Simulation summary

## cubic Y2O3 (space group Ia-3), Sc on Y's site, on the 8a site with 6 O neighbours at a mean 2.28 Å
r²SCAN with HSE06 band edges results
only stable charge state: 0.00 e

## alpha-GeTe, K at an interstitial site (K<sub>i</sub>)
DFT-HSE06 results
remark: the carriers may be the host's own; a lower state may be missing; the guest may have taken a host atom's site; a further charge may be stable; this method missed its lab check
only stable charge state: 1 e